First-principles data

Experimentally, Eu2O3 (B-form, C2/m) has an optical gap of 4.9 eV (film, 298 K, UV absorption edge).
Task: estimate the HSE06 hybrid DFT result for Eu₂O₃ [C2/m, no. 12].
Answer: theoretical bandgap 3.08 eV

Q: What does r2SCAN meta-GGA give for La₆Ru₂N [P2₁/c, no. 14]?
A: The mean Bader basin volume V_Bader of La is 27.2 Å^3, the mean Bader basin volume V_Bader of Ru is 33.0 Å^3 and the mean Bader basin volume V_Bader of N is 15.1 Å^3.

Q: What does r2SCAN+rVV10 give for C₆H₁₂F₆O₈S₄Sr [C2/c, no. 15]?
A: The E(VB) − E(VB−1) is 0.00 eV.

Task: estimate the r2SCAN meta-GGA result for D022 VPt3 [I4/mmm].
Answer: color coordinate L* 84, CIE a* -2, yellowness (b*) 0.00 and chroma (C*ab) 2

Q: What does r2SCAN+rVV10 give for Na4Y3ScTe8 [R-3m]?
A: The principal component of the electric field gradient at the yttrium site is 0.50 ×10²¹ V/m², the η of the EFG at Y is 0.58, the principal component of the electric field gradient at the scandium site is -0.32 ×10²¹ V/m², the η of the EFG at Sc is 0.00, the absolute value of eQV_zz/h at the scandium nucleus is 1.70 MHz and the highest nuclear quadrupole resonance frequency of scandium is 0.364 MHz.

Task: estimate the r2SCAN meta-GGA result for CaTaRh [P4/nmm, no. 129].
Answer: position of the reflectivity dip 480 nm and R_min at the reflectivity dip 34 %

Task: estimate the r2SCAN meta-GGA result for Ba2AgGa4Sn3 [P-4m2].
Answer: unscreened free-electron (Drude) plasma energy 3.55 eV, lowest of the three principal unscreened plasma energies 1.54 eV, energy of the lowest plasmon mode 11.58 eV, Q_LSP (−ε′/ε″) at 633 nm 0.02, solar absorptance αs (opaque) 39 % and daylight transmittance of a 10 nm film 21 %

Q: What does r2SCAN shifted to the HSE06 gap give for ordered Mg₀.₇₅Zn₀.₂₅O [P4/mmm, no. 123]?
A: The long-wavelength refractive index is 1.78, the optical dielectric constant is 3.17, the refractive index at 589 nm is 1.80, the long-wavelength birefringence is 0.010, the birefringence at 589 nm is 0.012 and the Abbe value is 51.